First-principles data

According to DD-PBE0, O_i in amorphous InGaZnO4 with a low mass density of 5.24 g/cm³ (at a site where it rests at charge 0 as a peroxide ion, with O bonded to Ga at 1.94 Å, Ga at 1.97 Å, and O bonded to Zn at 1.97 Å, In at 2.34 Å, Fermi level at the conduction band minimum, against ½O2) (remark: a learned potential made the glass; not checked against measurements, and a related check on crystals missed; one site in one model) has a formation energy in charge state 0 of 0.96 eV. At the rev-vdW-DF2 level, atomic O adsorbed on Mo(110) precovered with 10.7 O per nm² (1.12 nm² cell) (remark: this method missed its lab check on clean surfaces; the layer has a lower arrangement that the search missed) shows an energy of formation from H2O(g) and H2(g) of -1.35 eV and a change in adsorbate binding energy from the clean surface (positive = weakened, negative = strengthened) of 0.47 eV. At the r2SCAN+rVV10//rev-vdW-DF2 level, CHOH* on CO-precovered Ru(0001), 9.8 CO nm⁻² (supercell area of 1.02 nm²) (remark: the same calculation in rev-vdW-DF2 missed its lab check on clean surfaces) shows a formation energy w.r.t. CH4(g) + H2O(g) + H2(g) of 0.97 eV. At the rev-vdW-DF2 level, CH on the (111) surface of rhodium precovered with 7.9 oxygen atoms per nm² (supercell area of 1.01 nm²) (remark: this method missed its lab check on clean surfaces; the layer rearranges into a higher form than its reference, and a lower one may exist; the search may have missed a lower arrangement of the layer) shows an energy of formation from CH4(g) and H2(g) of 1.44 eV and a change in adsorbate binding energy from the clean surface (positive = weakened, negative = strengthened) of 0.85 eV.